First-principles data

| formula | space group | case | method | remark | result |
|---|---|---|---|---|---|
| Si vacancy near the heterointerface of Si0.5Ge0.5 coherently grown on Si(001) | - | 7.5 Å into the Si from interface 1, at a site bonded to 4 Si, Fermi level at the VBM of Si0.5Ge0.5, against Si | HISS | one site in one model; not checked against measurements | ΔEf, charge state +2 5.25 eV; ΔEf, charge state +1 4.91 eV; ΔEf, charge state 0 4.83 eV; ΔEf, charge state -1 5.18 eV; ΔEf, charge state -2 5.85 eV |
| ordered Hf0.5Zr0.5O2 | Pc, No. 7 | Sr atom occupying a Hf lattice site paired with a W atom occupying a Hf lattice site (Sr_{Hf}–W_{Hf}), polar orthorhombic phase, Hf and Zr in alternate (001) planes, charge +1, spin 1/2, about C1 symmetry, nucleus: O with 1 Hf at 2.08 Å, 1 O at 2.08 Å, 1 Zr at 2.10 Å and 1 Sr at 2.32 Å, with the most spin | PBEsol on HSE06 geometries | this charge is never the stable one | isotropic hyperfine parameter a for ¹⁷O -36.4 MHz; anisotropic part b of the ¹⁷O hyperfine interaction (A∥ = a_iso + 2b) -78.8 MHz; CQ(¹⁷O) -7.65 MHz; atomic spin population (Voronoi partitioning) 0.501 electrons |
| single W adatom on 1 ML pseudomorphic Ru/Pt(111) | - | - | DFT-PBEsol | the adatom is metastable, as it's lower once it enters or rearranges the surface; the added element's arrangement is assumed | minimum adatom–Ru distance in the ground-state adsorption geometry 2.33 Å; Δz from the clean surface's topmost atom, at the most stable binding site 1.55 Å; Bader charge at the most stable site 0.57 e; size of the adatom's Hirshfeld spin moment at its lowest-energy binding site 0.00 μ_B |
| BAs (F-43m) with Be on 6.25% of the B sites (2.3×10²¹ cm⁻³) | - | periodic array of neutral dopants, at the undoped r2SCAN lattice, no spin-orbit coupling | HSE06 on r²SCAN geometries | not checked against measurements | VBM shift upon doping, with host-core alignment 0.308 eV; remaining spectral weight at the top of the valence band 95 %; atom-projected weight of Be at the valence band edge EV 4.0 %; conduction-band shift ΔEc relative to the undoped crystal, aligned at the host cores 0.158 eV; fraction of spectral weight preserved at the conduction band edge 98 %; fraction of the conduction band edge state on beryllium 1.8 % |
| tetragonal ordered Ga0.5Al0.5Sb | P-4m2, No. 115 | Zr atom occupying an Al lattice site (Zr_{Al}), an ordered alloy | G₀W₀@r²SCAN + r²SCAN+rVV10 relaxation energies | spin-orbit coupling matters here, and is left out; less sure for a partly filled d or f shell; not converged with the cell's size; not checked against measurements | (+1/0) CTL above the VBM 0.82 eV |
| OH-terminated α-cristobalite SiO2(101) with 4.9 single Si-OH groups per nm² | - | loss peak (mostly the O-H stretch of hydrogen-bonded OH bonded to Hf) in the infrared difference spectrum (after less before, reacting groups only, field normal to the surface, 20 cm-1 line width) of the step O-Hf(C5H5)(OH)2* + H2O → O-Hf(OH)3* + CpH (earlier: HfCp(NMe2)3 binds at O-H and loses NMe2 as HNMe2, then H2O replaces the grafted group's NMe2 with OH, releasing HNMe2 (twice)), 1.6 nm² cell | r²SCAN+rVV10 | such values missed their lab check in r2SCAN+rVV10; the product may have lower forms | harm. freq. 3668 cm⁻¹ |
| reaction Pt(CH3)2(CO)2(g) → Pt(s) + 3/2 C(s) + CO2(g) + 3/2 CH4(g) | - | - | RPBE//rev-vdW-DF2 | this method missed its lab check, putting depositions too far uphill | ΔEel for the reaction -2.19 eV; Gibbs free energy change at 200 °C for gaseous reactants and products each at 1 bar -2.73 eV; Gibbs free energy change at 300 °C for gaseous reactants and products each at 1 bar -2.84 eV; Gibbs free energy change at 400 °C for gaseous reactants and products each at 1 bar -2.94 eV |
| adsorbed Ir monomer at a type-B step (triangular microfacet) on Mg(0001) | - | - | RPBE | the adatom is metastable, as it's lower once it enters or rearranges the surface | energy at the lower step edge relative to the terrace -1.251 eV |
| (0001) face of beta-Si3N4 carrying 6.0 NH2 sites and 6.0 NH sites per nm² | - | gain peak (mostly the bend of NH bonded to two Si; the lower in wavenumber of 2 such) in the infrared difference spectrum (after less before, reacting groups only, field normal to the surface, 20 cm-1 line width) of the step Ru(chd)(CO)3 → Ru(chd)(CO)2* + CO (chd = 1,3-cyclohexadiene), 1.5 nm² cell | r²SCAN+rVV10 | such values missed their lab check in r2SCAN+rVV10; the product may have lower forms | harm. freq. 1153 cm⁻¹ |
| 5-atom Sb cluster on the clean buckled-dimer Ge(100)-p(2×2) surface | - | lowest flat-lying form | r²SCAN+rVV10 | may include a change of the surface itself | shortest Sb-Sb distance in the cluster 2.81 Å; closest contact with a surface Ge atom 2.62 Å; net atomic charge summed over the cluster, Bader method 0.18 e; ms of the cluster (Hirshfeld, net) 0.8 μ_B; E_adh, frozen free-cluster reference (positive = bound) 7.81 eV |
| reaction H3PO4(aq) + Sn(OH)3(OSnF(OH)2)(aq) → SnF(OH)2(OP(O)(OH)2)(aq) + Sn(OH)4(aq) | - | undissociated molecules at 1 mol/L in pure water, no explicit solvent | ωB97M-V/C-PCM//B3LYP-D4 | checked against only a few measurements | Gibbs free energy of reaction at 25 °C -3.3 kJ/mol |
| a-In–Ga–Zn–O with cation ratio In:Ga:Zn = 10:1:1 | - | O atom (bonded to 3 In and 1 Ga; 3.97 Å from the defect) at an O vacancy (charge +2; the missing O was bonded to 2 In and 1 Ga; nearest metals Ga at 1.3 Å, In at 2.4 Å, In at 2.5 Å, Zn at 2.9 Å and In at 3.3 Å) | DFT (r2SCAN) | not checked against measurements; a learned potential made the glass; includes a lasting rearrangement of the glass; without the cell's charged background, about 0.2 eV higher per unit of positive charge; with the core hole its sign may differ | O 1s binding energy shift in the initial-state approximation, relative to the O mean in the pristine film 0.31 eV; O 1s binding energy shift in the initial-state approximation, relative to the same atom without the defect 0.16 eV |
| cubic Ni3Si (trinickel silicide) | Pm-3m, No. 221 | Cl interstitial (Cl_{i}), another low site, Cl next to 6 Ni, host Ni displaced off the lattice sites, 1.15 Å from the nearest ideal Ni site | DFT (r2SCAN) | not checked against measurements; the small cell strains the interstitial, raising its energy | relative energy E_rel with respect to the site most favoured by r2SCAN (Cl with 6 neighbouring Ni, no zero-point correction) 0.07 eV |
| regular O atom (as a self-trapping site) near the interface of amorphous HfO2 on amorphous InGaZn4O7 | - | 3.6 Å into the amorphous HfO2 from interface 2, at a site bonded to 3 Hf | hybrid DFT (HSE06) | one site in one model | net spin moment, q = +2 0.00 μ_B |
| the reaction HI* → H* + I* on Al/Co-terminated CoAl(110) precovered with 3.3 I per nm² | - | 0.91 nm² cell | rev-vdW-DF2 | this method missed its lab check on clean surfaces' barriers; any barrier to entering the layer is left out; the saddle is mainly another motion than the bond's breaking | ETS − E(gas-phase reactant) -0.78 eV |
| Ti-doped β-Ga2O3 (C2/m, 1.67% of Ga sites substituted, 6.3×10²⁰ cm⁻³) | - | periodic array of neutral dopants, site beside 6 O, at the undoped r2SCAN lattice, no spin-orbit coupling | DFT (r2SCAN) | the same calculation in HSE06 missed its lab check; dopant states pin the Fermi level, so the carrier count is an estimate | calculated ΔEg on doping (host-like band edges) 0.058 eV |